{"compound": "W2Ti2Ge3Si5", "space_group": "P4mm", "method": "GGA-PBEsol", "remark": "without LO-TO splitting", "top optical phonon [cm⁻¹]": 356}
{"compound": "Mg-Rh-Al compound MgRhAl", "space_group": "P-62m, hexagonal", "method": "PET-MAD-S 1.6 (machine-learned potential)", "volume [Å³ per atom]": 16.1}
{"compound": "zirconium vanadium boride ZrVB4", "space_group": "P6/mmm, hexagonal", "method": "PET-MAD-S 1.6 (machine-learned potential)", "energy of formation [eV per atom]": -0.91}
{"compound": "calcium aluminum carbide CaAl2C2", "space_group": "P-3m1, trigonal", "system": "-3.6% biaxial strain in the (0001) plane", "method": "mBEEF", "energy relative to the unstrained cell [meV/atom]": 42.53, "mean in-plane stress, positive in tension [GPa]": -15.41}
{"compound": "InB2N2P", "space_group": "I-4m2, tetragonal", "method": "r2SCAN meta-GGA", "elastic Debye temperature [K]": 716.2}
{"compound": "GaBAsSb", "space_group": "Cc", "method": "r²SCAN-L", "hole mass (harmonic mean over directions) [m_e]": 0.145}
{"compound": "CsCl-type iron monosilicide", "system": "+1% biaxial strain in the (111) plane", "method": "GGA-PBEsol", "volume [Å³ per atom]": 10.3}
{"compound": "NaSr2AcTe3Se", "space_group": "Pm, monoclinic", "method": "GGA-PBEsol", "energy of formation [eV per atom]": -1.61}